Computed values

[DFT (r2SCAN)] Ca4MgCu (F-43m, no. 216): Cu 3d orbital occupancy per atom = 9.9, band center ε_3d − EF of occupied Cu states = -2.92 eV
[DFT (r2SCAN)] Pd4CuAu4 (I4/mmm, no. 139): CIELAB lightness L* = 81, CIELAB red-green coordinate a* = 1, b* (CIELAB color) = 6, CIELAB chroma C* = 6